Computed values

TASK predicts that a Ga vacancy near the In0.5Ga0.5As(110)/Al2O3 interface (5.0 Å from interface 1 toward the In0.5Ga0.5As bulk, top (110) In0.5Ga0.5As/Al2O3 boundary, bonds to 4 As) (remark: one site in one model; shallow levels aren't counted; includes a wider rearrangement of the stack; the defect moves or rebonds away from this site) has a q(E_F = E_VBM), In0.5Ga0.5As of 1 e and a q (E_F at In0.5Ga0.5As CBM) of -3 e.